Computed values

When Ag2In2GeSe6 (Cc) is calculated with r²SCAN+D3, the enthalpy of formation is -0.46 eV per atom. When titanium(IV) bromide (Pa-3, No. 205) is calculated with rev-vdW-DF2, the enthalpy of formation is -1.19 eV per atom. In the lab, it shows a formation enthalpy of -620 kJ/mol. We ran MS2 on cubic cesium trichlorostannate and found that its enthalpy of formation is -1.56 eV per atom. When C14 Laves phase Fe2Nb (P6_3/mmc, No. 194) is calculated with PBEsol, the enthalpy of formation is -0.18 eV per atom. When it is measured, the formation enthalpy is -14.7 kcal/mol (298 K). When beta-beryllium diiodide is calculated with HSE06, corrected for spin-orbit coupling (remark: it relaxed far from the starting structure), the enthalpy of formation is -0.67 eV per atom. Experimentally, BeI2 (phase not stated) has a formation enthalpy of -192.5 kJ/mol (298.15 K). We ran rVV10 on dicalcium cuprate (Immm, No. 71) and found that its enthalpy of formation is -2.40 eV per atom. We ran r²SCAN on cubic mercury(II) fluoride and found that its enthalpy of formation is -1.62 eV per atom. Experiment gives it a formation enthalpy of -422.6 kJ/mol (fluorite (C1), 298.15 K). When In2BP3O12 (P6_3/m, No. 176) is calculated with RPBE, the enthalpy of formation is -1.94 eV per atom. When TlGaTe2 (I4/mcm) is calculated with vdW-DF-cx, the enthalpy of formation is -0.34 eV per atom. We ran PBE on osmium ditelluride (Pa-3, No. 205) and found that its enthalpy of formation is -0.05 eV per atom. When hydrated lime (P-3m1, No. 164) is calculated with LDA, the enthalpy of formation is -2.16 eV per atom. Experimentally, it has a formation enthalpy of -986 kJ/mol, or -2.04 eV/atom (298 K). When lanthanum copper oxyselenide (P4/nmm, No. 129) is calculated with r²SCAN+D4, the enthalpy of formation is -2.25 eV per atom. When vanadium hemicarbide (Pbcn, No. 60) is calculated with vdW-DF-cx, the enthalpy of formation is -0.55 eV per atom. Experiment gives V2C (phase not stated) a formation enthalpy of -147.5 kJ/mol (298 K). When marcasite-type RuP2 (Pnnm) is calculated with HSEsol, the enthalpy of formation is -0.87 eV per atom. When InBiBa2Se5 (Cmc2_1, No. 36) is calculated with r²SCAN+D3, the enthalpy of formation is -1.46 eV per atom. We ran optB88-vdW on inverse spinel cobalt gallate (Imma, No. 74) and found that its enthalpy of formation is -1.69 eV per atom.